When a P atom (in C4H10O3P; bonded to 3 O and C) of reacted BuPO3H2 (split into C4H10O3P (on Ti) and H (on Ti)) on clean TiN(100) (0.56 nm⁻² coverage) is calculated with r2SCAN ΔSCF on r2SCAN+rVV10 geometries (remark: not checked against measurements; other products may be lower; the hole is probably overscreened in this small cell), the core-level P 2p3/2 binding-energy shift (relative to P bonded to 3 O and C in gaseous BuPO3H2, after adding the adsorbate-free surface's work function) is -2.98 eV and the final-state (screening) part of the P 2p3/2 shift (relative to P bonded to 3 O and C in gaseous BuPO3H2, after adding the adsorbate-free surface's work function) is -2.08 eV.
We ran r2SCAN ΔSCF on r2SCAN+rVV10 geometries on a P atom (bonded to 3 O and C) of intact adsorbed BuPO3H2 on pristine copper (111) substrate (0.67 nm⁻² coverage) (remark: not checked against measurements) and found that its core-level P 2p3/2 binding-energy shift (relative to P bonded to 3 O and C in gaseous BuPO3H2, after adding the adsorbate-free surface's work function) is -0.50 eV, its initial-state part of the P 2p3/2 shift (relative to P bonded to 3 O and C in gaseous BuPO3H2, after adding the adsorbate-free surface's work function) is 1.48 eV and its final-state (screening) part of the P 2p3/2 shift (relative to P bonded to 3 O and C in gaseous BuPO3H2, after adding the adsorbate-free surface's work function) is -1.98 eV.